DFT results

Ag₄AlIn₃Sr₂ (P4̄m2, no. 115), neutral silver-on-indium antisite defect (Ag_In) (4-fold site), 30-atom host supercell by r²SCAN -> N(E) within ~0.4 eV of EF 0.468 states/eV per atom
CoSc₅(100) slab (C2/m, no. 12), film thickness 5.1 Å by PET-OMat-S (machine-learned potential) -> specific surface energy 0.87 J/m²
S₄SnTe (P2/m, no. 10), 2D form, 2 monolayers by optPBE-vdW -> CBM depth below vacuum 5.33 eV
Au₂GaY₃(110) slab (P4/mmm, no. 123), film thickness 10.0 Å by r²SCAN -> workfunction 3.48 eV
Sc3GaN4 (C2/m), (010) surface, 6.2 Å film by HSE06 -> specific surface energy 2.44 J/m²
MgRu₂ScZr₂ (I4mm, no. 107) by rMS-RPBEl (remark: doubtful: it includes the strain energy of another functional's geometry) -> ΔEf -0.42 eV per atom
Ba2Ag4Zn3Ga (C222), Li substituting for Ag (site 1 of 3), 1 in 12 by r²SCAN -> N(E) within ~0.4 eV of EF 0.503 states/eV per atom
Al₂GaInS₂SeTe (Pm, no. 6) by PBEsol -> ρ_calc 3.930 g/cm^3, mean nearest-neighbor separation 2.407 Å, unit cell dimension a 5.769 Å, b-axis length 3.842 Å, cell parameter along the c axis 9.707 Å, lattice angle β of the conventional cell 90.01 deg
ZrNb2Pt (Ama2) by r²SCAN -> ρ_calc 10.81 g/cm^3, mean nearest-neighbor separation 2.691 Å, unit cell dimension a 5.244 Å, b-axis length 7.453 Å, cell parameter along the c axis 7.424 Å, average distance from Nb to its 14 nearest neighbors 3.051 Å
CaPt₂Y (P4/mmm, no. 123) by PET-OMat-S (machine-learned potential) -> softest optical mode frequency at q = 0 (negative if unstable) 67.61 cm-1
ordered Al₂Te₀.₅S₂.₅ (Imm2, no. 44) by PBEsol -> formation energy referenced to the I41md phases of Al₂S₃ and Al₂Te₃ -17.53 meV per atom
Ta4IrCo (P4/mcc), (101) surface, 7.8 Å film by HSE06 -> workfunction 4.40 eV
Pt₆SnZr (P4/mmm, no. 123), hafnium at the zirconium position (Hf_Zr), sublattice concentration 1/4 by r²SCAN -> N(E) within ~0.4 eV of EF 0.295 states/eV per atom
InPdPtY (F4̄3m, no. 216) by PET-MAD-S 1.6 (machine-learned potential) -> longitudinal wave velocity of the polycrystalline aggregate 3.530 km s⁻¹, shear sound speed (polycrystalline) 1.362 km s⁻¹, Debye temperature (elastic) 171.5 K
alpha-tungsten trioxide (P4/ncc, no. 130) by HSE06 -> theoretical widest gap in the density of states around EF 2.359 eV, theoretical HOMO-LUMO gap 2.359 eV; vs experiment: WO3 (P21/c): band gap 2.7 eV (n-type)
TiO2-II (Pbcn), Ag substituting for Ti, 12.5% Ag by TASK -> total magnetic moment per cell 1 μB, maximum spin magnetic moment on a single atom 0.326 μB
Ag₂MgSe₄Sn (I4̄2m, no. 121), lead at the silver position (Pb_Ag), sublattice concentration 1/10 by r2SCAN+rVV10 -> substitution energy 0.54 eV
F₂Ra₂Te (I4/mmm, no. 139), arsenic at the tellurium position (As_Te), sublattice concentration 1/5 by HSE06 (remark: doubtful: the run may have ended in a false, metastable or unconverged electronic or spin state) -> theoretical widest gap in the density of states around EF 2.295 eV
CuGaMg₃Y₃Zn (P3, no. 143), neutral yttrium monovacancy (V_Y), relative to the pure elements, supercell of 27 atoms by WC (remark: doubtful: it includes the strain energy of another functional's geometry) -> ΔEf 3.28 eV
strontium hexafluorotitanate (SrTiF₆) (Fm3̄m, no. 225), (110) face, film thickness 9.1 Å by PBEsol -> ionisation energy 7.93 eV
C₂CrNb (P4/mmm, no. 123) by r²SCAN -> net spin moment 0.61 μB/atom
Au₆In₂SbSn (Pmm2, no. 25) by PBEsol -> volume 20.7 Å3/atom
BInP₂ (R3m, no. 160) by PBEsol -> stiffness matrix element C33 242.6 GPa, stiffness matrix element C44 32.16 GPa, Poisson's ratio from the Hill-averaged bulk and shear moduli 0.299, Vickers hardness (empirical model) 5.980 GPa, longitudinal wave velocity of the polycrystalline aggregate 5.626 km s⁻¹, shear sound speed (polycrystalline) 3.011 km s⁻¹
gold (Au) (R3̄m, no. 166), (0001) face, film thickness 7.1 Å by PBEsol -> specific surface energy 0.95 J/m²; vs experiment: Au (Fm-3m): mean surface energy 1.41 J/m² (near melting point)
Zr4Ti4CuAg3 (I4mm) by r²SCAN -> theoretical electronic band gap 0.00 eV
K2Ag2GeS4 (Fddd) by TASK -> theoretical widest gap in the density of states around EF 2.773 eV, theoretical HOMO-LUMO gap 2.773 eV
CdGe₂Mn₃ (P6/mmm, no. 191) by HSE06 -> theoretical electronic band gap 0.00 eV
GaInSe₃ (Cc, no. 9), neutral gallium-on-indium antisite defect (Ga_In), relative to the pure elements, supercell of 30 atoms by LDA (remark: doubtful: it includes the strain energy of another functional's geometry) -> ΔEf -0.01 eV
PTeU(100) slab (I4/mmm, no. 139), film thickness 8.0 Å by PBEsol -> mean nearest-neighbor separation 2.731 Å, film thickness t from the outermost nuclear positions 7.056 Å, minimum distance between any two atoms 2.426 Å
PdCuAl2 (P4/mmm), Co substituting for Cu, 1 in 8 by PBEsol -> N(E) within ~0.4 eV of EF 0.263 states/eV per atom
La2PbI2 (P-3m1), sheet, 2 layers by rVV10 (remark: doubtful: the gap is so narrow that the bands may be inverted) -> directionally averaged hole effective mass (harmonic mean) 0.485 mₑ
Bi₂CoHf₄(100) slab (I4/mcm, no. 140), film thickness 10.9 Å by HSE06 (remark: doubtful: it includes the strain energy of another functional's geometry) -> specific surface energy 1.26 J/m²